First-principles data

Ti (P6/mmm) by DFT-LDA (remark: doubtful: it includes the strain energy of another functional's geometry) => structural energy difference ΔE relative to the hcp phase -22.54 meV per atom